Computed values

Cd$_2$SnMgO$_4$ (#12), external pressure of 12 GPa | DFT (PBE) | cell volume per atom 12 Å^3/atom
Cu$_2$Ni (#71) | DFT (r2SCAN) | average DOS within approximately ±0.2 eV of the Fermi level 0.537 states/eV per atom | mean carrier speed at the Fermi energy 4.927 10⁵ m/s
Zn$_2$CuNi (#47), +2.4% biaxial strain parallel to (010), zero out-of-plane strain | DFT (PBE) | average DOS within approximately ±0.2 eV of the Fermi level 0.427 states/eV per atom | mean carrier speed at the Fermi energy 6.517 10⁵ m/s | average in-plane stress (tensile positive) 5.590 GPa
2H-SnS$_2$ (#164), applied [11$\bar{2}$0]–[0001] shear of +0.75% | MACE-MPA-0+D3(BJ) (machine-learned potential) | frequency of the lowest Γ-point optical mode (negative values denote imaginary frequencies) 200.1 1/cm